## single Ru adatom on Ru(0001) with 25% of the surface-layer atoms replaced by Sn
r²SCAN+rVV10 results
remark: not checked against measurements; functionals disagree on its spin; the slab's magnetism may be an artefact; the added element's arrangement is assumed
surface migration energy by the hopping mechanism, easiest direction: 0.852 eV

## Al-doped polar orthorhombic ZrO2 (Pca2₁) with Al on 6.25% of cation sites and charge-compensating vacancies on 1.56% of O sites, (001) film with εxx = εyy = 0% in the film plane, one quasirandom Zr30Al2O63 supercell, monodomain, index 1 for the long axis, index 3 for the polarization direction relative to fluorite
r²SCAN+rVV10 results
remark: not checked against measurements
elastic constant C11: 317 GPa
elastic constant C22: 380 GPa
elastic constant C33: 392 GPa
elastic constant C23: 131 GPa
elastic constant C13: 100 GPa
elastic constant C12: 126 GPa